Computed values

GLLB-SC run on Cd4Mg4Se3Te5 (Pm) finished: calculated electronic band gap = 2.3 eV
r2SCAN+D3(BJ) run on BiSbSeTe2 (P2/m), I_Te (next to 2 Bi and 1 Sb), dopant: I, 25% finished: a-axis lattice constant = 7.782 angstrom, lattice constant b = 4.217 angstrom, lattice constant c = 10.41 angstrom, mean dopant-site bond length (CN = 3) = 3.236 angstrom, change in cell volume per atom = 3.164 %